Calculated properties

* the first transition state in the aqueous cleavage of the Si-N bond of Si(NHSiH3)F2-NHSiH3 (a cluster model of silicon nitride) by OH⁻, 3 further explicit waters, etchant at 1 mol/L, associative path; at this point: Si-O forms and H transfer: B3LYP-D4/C-PCM distance between the central Si and the leaving N 1.696 Å, imaginary frequency magnitude 53 cm-1, length of the forming Si–O bond 2.628 Å, ∠(forming bond, bond to LG) 79 deg